Formula & Case & Method & Remark & Result \\
\hline
HF-mediated cleavage, with H$_3$PO$_4$, of the Si–O bond in the SiO_xN_y cluster Si(NH$_2$)$_2$(OH)–OSiH$_3$ in aqueous solution & reactants plus 3 explicit H2O, preformed etchant complex conc. 1 M, associative mechanism, alt. to lowest path found & PBE0-D3(BJ)/SMD//B3LYP-D4 & this method missed its lab check & Gibbs energy barrier at 25 °C (largest rise from the reactants or any minimum reached first) 64.6 kJ/mol \\
oxidation in water of the germanium–hydrogen bond of GeH(GeH$_3$)$_2$-H, a cluster representing germanium, by Br$_2$ & +3 explicit H2O, 1 M etchant, 1-step oxidation & ωB97M-V/SMD//B3LYP-D4 & this method missed its lab check; rough, as its top isn't a saddle; ωB97M-V's barriers for Ge and SiGe are far above those from measured etch rates & Gibbs energy barrier at 25 °C (largest rise from the reactants or any minimum reached first) 30.9 kJ/mol; log10 of the Eyring rate per bond in s⁻¹ (25 °C, 1 mol/L of etchant) 7.4; log10 of the second-order Eyring rate constant per bond in L mol⁻¹ s⁻¹ (25 °C, dilute limit) 7.4 \\
the aqueous cleavage of the Ga-O bond of [Ga(OH)3-OSi(OH)3]⁻ (a cluster model of a silicate of Ga) by HF & 3 further explicit waters, etchant at 1 mol/L, an alternative to the lowest path found, a path on which the metal first binds the new group & PBE0-D3(BJ)/SMD//B3LYP-D4 & this method missed its lab check; the metal has fewer neighbors than in many solids, so may react far more easily than its film; the metal may hold too few waters; ωB97M-V's barriers on metals are below measured ones; forms with a further bridge, which can be much lower, were left out & Gibbs energy barrier at 25 °C (largest rise from the reactants or any minimum reached first) 60.4 kJ/mol \\
acid hydrolysis of the Si–N bond in the silicon nitride cluster model Si(NH$_2$)$_3$-NH$_2$ by H$_3$O⁺ in aqueous solution & extra explicit waters: 2, etchant: 1 M, mechanism: associative & ωB97M-V/C-PCM//B3LYP-D4 & this method missed its lab check; ωB97M-V's Si-N barriers are far below those from measured etch rates & Gibbs energy barrier at 25 °C (largest rise from the reactants or any minimum reached first) 30.4 kJ/mol; log10 of the Eyring rate per bond in s⁻¹ (25 °C, 1 mol/L of etchant) 7.5 \\